Simulation summary

According to r2SCAN meta-GGA, a single cadmium impurity atom in monoclinic MgSi (P21/m) has a heat of solution of Cd on Mg's site of 0.50 eV, a heat of solution of Cd on Mg's site at saturation of 0.50 eV and a change of volume by one atom of Cd on Mg's site of 2.2 Å³.